r2SCAN+rVV10 run on hydroxylated α-Al2O3(0001) with 15.3 bridging OH/nm², reaction O-AlMe(OiPr)* + H2O2 → O-Al(OMe)(OiPr)* + H2O (oxidant's insertion; following O-H* + AlMe2(OiPr) → O-AlMe(OiPr)* + CH4; the grafted Al is bonded to one O and one OH of the surface), surface cell area 1.37 nm² finished: transition-state Bader charge of the reacting Al atom = 2.58 e, transition-state Bader charge of the reacting C atom = -0.41 e, transition-state Bader charge of the reacting H atom = 0.61 e